r²SCAN-L gives iodine incorporated on the tellurium sublattice (ITe) (next to 3 Cu and 2 Ti) in a sheet of Cu2TiTe3 (8.33% I doping) (remark: doubtful) an electron work function of 4.16 eV.

r2SCAN meta-GGA predicts that the (100) surface of MoFeRhNi [I-4m2] (9.1 Å film) (remark: doubtful) has an electron work function of 4.56 eV.

DFT-LDA gives the rhombohedral BaNi3(11-20) surface [R-3m] (d_slab = 4.1 Å) an electron work function of 2.90 eV.

r2SCAN meta-GGA gives the trigonal Rh2Pd7(10-10) surface [P-31m] (d_slab = 4.1 Å) an electron work function of 4.55 eV.

GGA-PBEsol gives the cubic Na(111) surface [Im-3m] (d_slab = 14.5 Å) (remark: doubtful: the k-mesh, or the interpolation on it, may be too coarse) an electron work function of 2.67 eV. As measured, Na (Im-3m) has a work function of 2.75 eV (very pure sample).

r2SCAN meta-GGA predicts that the tetragonal TmCo2B2C(100) surface [I4/mmm] (d_slab = 3.5 Å) (remark: doubtful) has an electron work function of 4.13 eV.

r²SCAN+rVV10 predicts that the rhombohedral In3AlN4(11-20) surface [R-3m] (d_slab = 8.0 Å) has an electron work function of 4.55 eV.

mBEEF gives a thin film exposing the (100) face of Ta4WC5 (~14 Å slab cut parallel to {211} of the cubic parent structure, with Nb occupying the outermost Ta sites) an electron work function of 4.02 eV.

r2SCAN meta-GGA predicts that the cubic VCrMnSi(110) surface [F-43m] (d_slab = 6.0 Å) (remark: doubtful) has an electron work function of 4.78 eV.

GGA-PBEsol gives a thin film exposing the (110) face of YZrZn2 (with a thickness of about 7 Å, orientation given in the ordered crystal's own axes) an electron work function of 3.68 eV.

r2SCAN meta-GGA gives the rhombohedral LaYBiTe(11-20) surface [R3m] (d_slab = 4.5 Å) an electron work function of 3.05 eV.

HSE06 hybrid DFT gives a thin film exposing the (10-10) face of TaPd3 (thickness ≈ 14 Å, indexed as {10-10} in the underlying hexagonal cell, Pt substituted for the outermost Pd) an electron work function of 5.11 eV.

r2SCAN meta-GGA predicts that the hexagonal Ca6NiAs2(10-10) surface [P-62m] (d_slab = 13.6 Å) has an electron work function of 2.45 eV.

GAM predicts that the trigonal Hf3TiBi2P2(11-20) surface [P3m1] (d_slab = 5.6 Å) has an electron work function of 4.06 eV.

BEEF-vdW predicts that the monoclinic Rh5Cu(110) surface [C2/m] (d_slab = 13.6 Å) has an electron work function of 4.87 eV.

HSE06 hybrid DFT predicts that the trigonal Hf2NiCu3Ga2(11-20) surface [P3m1] (d_slab = 8.2 Å) has an electron work function of 4.53 eV.

rev-vdW-DF2 gives the hexagonal Ti4AuAsN2(11-20) surface [P-6m2] (d_slab = 7.7 Å) an electron work function of 3.91 eV.

HSE06 hybrid DFT gives the tetragonal Pt2Ag3(001) surface [P42/m] (d_slab = 8.0 Å) an electron work function of 4.92 eV.

DFT-LDA gives the cubic TiMo3(110) surface [Fm-3m] (d_slab = 8.8 Å) an electron work function of 4.91 eV.

r²SCAN+rVV10 predicts that the (10-11) surface of VNi6Ge6 [P6/mmm] (3.8 Å film) has an electron work function of 4.67 eV.

mBEEF predicts that the tetragonal Hf4CoAg(110) surface [P4/mmm] (d_slab = 6.7 Å) (remark: doubtful) has an electron work function of 3.89 eV.

DFT-LDA predicts that the orthorhombic AgCu2GaS4(110) surface [Pmn21] (d_slab = 9.7 Å) has an electron work function of 6.06 eV.

HSE06 hybrid DFT predicts that the orthorhombic Zr2AuC(001) surface [Cmcm] (d_slab = 7.0 Å) has an electron work function of 3.84 eV.

GGA-PBEsol gives the cubic RuRhZnSn(110) surface [F-43m] (d_slab = 6.5 Å) an electron work function of 4.72 eV.

HSE06 hybrid DFT predicts that the orthorhombic Ti2MoGe2Si4(001) surface [C222] (d_slab = 13.1 Å) has an electron work function of 3.73 eV.

r²SCAN+SOC predicts that the tetragonal WRu2Si(110) surface [P4/mmm] (d_slab = 8.1 Å) has an electron work function of 4.69 eV.

GGA-PBEsol predicts that a (001) film of ScGe (about 10 Å thick, with Lu for the outermost Sc) has an electron work function of 2.80 eV.

r2SCAN meta-GGA predicts that a (110) film of Hf2Pt3Pd (about 7 Å thick) has an electron work function of 4.44 eV.

BEEF-vdW gives the cubic Rb2NaRuF6(110) surface [Fm-3m] (d_slab = 12.0 Å) an electron work function of 4.39 eV.

HISS predicts that the hexagonal YHfPt4Ga2(11-20) surface [P-6m2] (d_slab = 6.4 Å) has an electron work function of 4.25 eV.

HSE06 hybrid DFT predicts that the monoclinic BaCaFeN2(010) surface [C2/m] (d_slab = 9.9 Å) (remark: not the ground state) has an electron work function of 2.79 eV.

r2SCAN meta-GGA gives the monoclinic PdCu4(010) surface [C2/m] (d_slab = 3.7 Å) (remark: doubtful) an electron work function of 4.78 eV.